Computed values

Task: estimate the ωB97M-V/SMD//B3LYP-D4 with no outer waters result for aqueous [Ni(C4H3O6)(H2O)3]⁻ (octahedral, triplet, ligand bound by 1 alcohol O and 2 carboxyl O, protonated at alcohol O; ligand, in any protonation state: L-tartrate).
Answer: Wiberg bond order from Ni to the ligand's alcohol O 0.27, Ni-O(carboxyl) bond order (Wiberg) 0.18, lowest Ni–OH2 Wiberg bond index 0.13 and greatest Ni–Ow Wiberg index among the water ligands 0.14